Calculated properties

formula, space group, functional, remark, effective mass of electrons [m_0]
HfSn₄S₉Se, Cm, SG4, doubtful, 0.83